At the r2SCAN level, Ti at the coincidence interface between Cu(111) and Ti-terminated TiN(111) (interfacial solute density of one atom per 0.66 nm², 4:3 surface cells in coincidence at 30°, TiN side strained by -2.4% and -2.4%) (remark: this method missed its lab check; an idealized interface, with no sites tried inside the TiN; the conductor would break within itself first) shows a ΔW_sep per solute atom (Rice-Wang), solute on the Cu fracture surface, negative for embrittlement of 0.23 eV and a change in the Griffith work of interfacial separation due to the solute (solute on the Cu fracture surface) of 0.06 J/m².

According to PBEsol, the band of the bend of OH bonded to Al (mixed with the Al-O stretch of OH bonded to Al; 6 modes per cell) on (101̄0) face of AlN whose topmost Al atoms each carry one OH and whose topmost N atoms each carry one H (lateral cell size 0.9 nm²) (remark: not checked against measurements; rough, from few k-points) has a sum of the two in-plane components of the infrared intensity per cell of 640 km/mol.

At the PBEsol on rescaled r2SCAN geometries level, the substitutional-interstitial Rh-C pair (Rh on the Cu site) in copper [Fm3̄m] (108-site supercell, pair separation 1.87 Å, 4 common host neighbors, C coordinated by 5 Cu) (remark: not checked against measurements) shows a binding energy Eb (positive values indicate an attractive interaction) of 0.534 eV.

According to r2SCAN, an O atom (neighbours Ga at 1.85 Å (which has 4 O), Ga at 1.88 Å (4 O), In at 2.12 Å (5 O); 2.57 Å from the defect) at an O vacancy (charge 0; the missing O was bonded to 1 In, 1 Ga and 1 Zn; nearest metals Zn at 1.5 Å, Ga at 1.6 Å, In at 2.5 Å, Ga at 3.1 Å and Ga at 3.1 Å) in amorphous indium gallium zinc oxide with an atomic ratio of In:Ga:Zn = 1:3:2 (remark: such values missed their lab check; a learned potential made the glass) has a C_Q (e²qQ/h) of ¹⁷O of 5.67 MHz and an asymmetry ηQ of the quadrupole coupling tensor of 0.57.